crystal; system; functional; remark; overall barrier height with desorption, max(E_j − E_i) for state j after state i [eV]
β-ZrF4(100) with one added ZrF4 unit; "ligand transfer F* + AlCl(CH3)2 → Cl* + AlF(CH3)2, which hands Cl to the added Zr atom (originally bonded to 6 F; already with 1 Cl in place of as many F), 1.54 nm² cell"; r2SCAN+rVV10; "this method missed its lab check on barriers; a lower path may exist; a more strongly bound state lies off this path"; 1.90
fluorinated wurtzite ZnO(10-10) with 11.9 F/nm²; ligand transfer F* + BI3 → I* + BFI2, which hands I to a top Zn atom (originally bonded to 4 F and 1 O), surface unit cell of 1.34 nm²; ωB97M-V//r2SCAN+rVV10; "r2SCAN+rVV10 missed its lab check on barriers; a higher saddle may lie on the way; the product has a lower form; the surface is metastable, as it has a lower form"; 0.79